DFT results

HfZrTi<sub>2</sub>N<sub>4</sub> (Cm) by r2SCAN => electronic DOS in a window of about ±0.2 eV centered on the Fermi energy 0.385 states/eV per atom
Pb<sub>2</sub>FeNbO<sub>6</sub> (P4/mmm), biaxial ε<sub>∥</sub> = -0.75%, (100) plane by PBEsol => electronic DOS in a window of about ±0.2 eV centered on the Fermi energy 0.327 states/eV per atom, spin polarization near the Fermi level -49.20 %, largest local magnetic moment (spin contribution) 2.859 Bohr magnetons, E<sub>strain</sub> 1.441 meV atom⁻¹, average in-plane stress (tensile positive) -2.314 GPa; vs experimental value: unstrained PbFe0.5Nb0.5O3 (alloy, rhombohedral perovskite, R3): ordered moment 2.55 μB (polycrystal, for Fe, 4.2 K, neutron diffraction)
MnCuF<sub>4</sub> (Cmmm) by PBEsol => electronic DOS in a window of about ±0.2 eV centered on the Fermi energy 0.449 states/eV per atom, spin polarization near the Fermi level 100 %, largest local magnetic moment (spin contribution) 4.166 Bohr magnetons
LaRu<sub>2</sub>Cd<sub>2</sub>B (P4/mmm), biaxial ε<sub>∥</sub> = +1.5%, (001) plane by PBEsol => electronic DOS in a window of about ±0.2 eV centered on the Fermi energy 0.618 states/eV per atom, E<sub>strain</sub> 5.769 meV atom⁻¹, average in-plane stress (tensile positive) 3.515 GPa
Y2BiP3 (P-6m2), on the lattice of Y2TlP3 by RPBE (remark: doubtful) => electronic DOS in a window of about ±0.2 eV centered on the Fermi energy 0.092 states/eV per atom
AuCuNiSn (Pmn21) by LDA => electronic DOS in a window of about ±0.2 eV centered on the Fermi energy 0.406 states/eV per atom
NbPt2Se6 (P-3m1), +1.8% shear strain between [1-100] and [0001] by optB88-vdW => electronic DOS in a window of about ±0.2 eV centered on the Fermi energy 0.365 states/eV per atom
Sc5N4P (C2/m), -1.5% uniaxial strain along [010], other dimensions held by LDA (VWN) => electronic DOS in a window of about ±0.2 eV centered on the Fermi energy 0.085 states/eV per atom
Fe<sub>3</sub>In (Pm-3m), fixed Pt<sub>3</sub>In cell by PBE => electronic DOS in a window of about ±0.2 eV centered on the Fermi energy 0.912 states/eV per atom, Fermi-surface average of v<sub>F</sub> 2.649 10⁵ m/s, spin polarization near the Fermi level -51.19 %, largest local magnetic moment (spin contribution) 2.671 Bohr magnetons
ordered Si<sub>0.5</sub>Sn<sub>0.5</sub> (Cm), uniaxial strain ∥ [010]: +1.5% by SCAN => electronic DOS in a window of about ±0.2 eV centered on the Fermi energy 0.033 states/eV per atom
TaWS2Se2 (P3m1) by PBE => electronic DOS in a window of about ±0.2 eV centered on the Fermi energy 0.428 states/eV per atom
ScTi<sub>3</sub>C<sub>4</sub> (Cmmm), +3% biaxial (010) strain at constant perpendicular cell length by PBEsol => electronic DOS in a window of about ±0.2 eV centered on the Fermi energy 0.286 states/eV per atom, E<sub>strain</sub> 31.11 meV atom⁻¹, average in-plane stress (tensile positive) 15.07 GPa